Q: What does r2SCAN on HSE06 geometries give for Al on Si's site next to a vacancy of N in beta-Si3N4 in P63/m (charge +1, spin 1/2, on the N site with 3 Si at a mean 1.73 Å, about Cs symmetry, nucleus: N with 2 Si at 1.72 Å and 1 Al at 1.77 Å, 3.21 Å from the atom with the most spin) (remark: this charge is never the stable one; in a test radical the isotropic part was over 25% off the all-electron value)?
A: The ¹⁴N Fermi contact hyperfine constant is 5.68 MHz and the nitrogen-14 anisotropic hyperfine parameter (A∥ − a)/2 is 1.13 MHz.